Simulation summary

crystal & symmetry & method & absorption cross section per unit volume of a small sphere in water from 400 to 700 nm [μm²/μm³] & absorption cross section per unit volume of a small sphere in water from 700 to 1350 nm [μm²/μm³] \\
\hline
CoRhGa₂ & Fm-3m & r²SCAN & 19 & 5.5 \\
Y₅Pt₂Sb & I4/mcm & r²SCAN & 21 & 6.3 \\
Ru2Pt & P-3m1 & r²SCAN & 6.3 & 1.6 \\
Ba4Cd3Tl & I4/mmm & r²SCAN & 40 & 8.0 \\
KCu₄Se₃ & P4/mmm & r²SCAN & 6.3 & 11 \\
Ag₃ZrTe₄ & P-43m & r2SCAN+rVV10 & 4.8 & 7.3 \\
Sc₄SnN₂S & P-6m2 & r²SCAN & 21 & 5.3 \\
Sr₂MnAlO₆ & Fm-3m & r2SCAN+U & 1.1 & 16 \\
Hf₃SbS₈ & R-3m & r2SCAN+rVV10 & 7.5 & 1.3 \\
Ta₄W₃Ir & Pmmm & r²SCAN & 12 & 3.6 \\
Zr3Au2 & P4/mmm & r²SCAN & 22 & 4.8 \\
Sn2P & Cmcm & r²SCAN & 7.7 & 2.3 \\
Heusler Ru2TaAl & Fm-3m & r²SCAN & 5.1 & 1.5 \\
La₂Ir₅B₄ & Fmmm & r²SCAN & 12 & 3.6 \\
SrCu₂AlSe₄ & I-42m & r²SCAN & 5.3 & 5.9 \\
ScIr₃B & Pm-3m & r²SCAN & 7.5 & 4.6 \\